DFT results

When Br(O) (site 2 of 2) in AlO6Sc3 in R-3 (1 in 24) is calculated with DFT (PBEsol), the net spin magnetization integrated over the cell is 1 μB and the maximum site-projected spin moment is 0.154 μB.